intermetallic AuCu4 (#139) | r²SCAN | V/N: 13 Å^3/atom
intermetallic Sr3Pt4Ga7 (#2), iron on the platinum site (5-fold site), 1 in 8 | r²SCAN (remark: doubtful) | substitution energy E_sub: 2.8 eV